Calculated properties

compound; case; theory; remark; result
thermal ALD of Ru on Ru(10-15) from Ru(EtCp)(dmpd), then O2; doses: 10 Pa for 2 s then 100 Pa for 10 s, with 5 s purges, dmpd: 2,4-dimethylpentadienyl; a mean-field microkinetic model on optB88-vdW//rev-vdW-DF2 (worse than guessing on published processes); "this model missed its lab check; every site acts as a step edge in the model; the precursor already loosens a ligand as it lands; the model has no sink for the precursor's carbon, so any that stays limits growth; saturation is unsure, as dense layers rebuild the surface; self-limited growth"; "net Ru deposition per ALD cycle at 200 °C 1.4 atoms/nm²; net Ru deposition per ALD cycle at 300 °C 1.8 atoms/nm²; net Ru deposition per ALD cycle at 400 °C 1.7 atoms/nm²"
thermal ALD of RuSi on Ru/Si-terminated CsCl-type RuSi(110) from Ru(EtCp)2, then SiH4, then H2; doses: 10 Pa for 2 s then 100 Pa for 10 s then 100 Pa for 10 s, with 5 s purges; a mean-field microkinetic model on rev-vdW-DF2 (worse than guessing on published processes); "this model missed its lab check; growth from the precursor alone may be false; the model has no sink for the precursor's carbon, so any that stays limits growth; no growth of RuSi; that may be false, as this functional puts deposition too far uphill"; "net Ru deposition per ALD cycle at 100 °C 0.00 atoms/nm²; net Si deposition per ALD cycle at 100 °C 0.00 atoms/nm²"